[GFN1-xTB (tight binding)] B2PN, 2D slab, biaxially strained in plane by -1.5%: elastic strain energy = 13.57 meV atom⁻¹, average in-plane stress σ2D (+ tensile, − compressive) = -4.186 N/m